We ran r2SCAN+rVV10 with HSE06 band edges on monolayer MoSSe (Se side down) on VN(100) (remark: this method failed a lab check: a barrier's change between two contacts, against spectra) and found that its n-type SBH is 0.436 eV and its p-type SBH is 1.512 eV.
When graded SiO2/Si(110) interface containing interstitial sodium (2D concentration of 1.59×10¹⁴ atoms per cm²) is calculated with r2SCAN meta-GGA (remark: an idealized interface; this method failed its lab check), the energy change on moving the impurity from bulk silicon to the interface is -2.37 eV.